DFT results

Task: estimate the DFT-LDA result for a sheet of CoCrCl6 (+1% uniaxial strain along a shortest lattice vector).
Answer: highest spin magnetic moment among all atomic sites 2.676 μB

Q: What does PBE+U give for Mn2SeSO8 (Amm2, no. 38) (-1% (001) biaxial strain)?
A: The calculated energy band gap is 2.13 eV.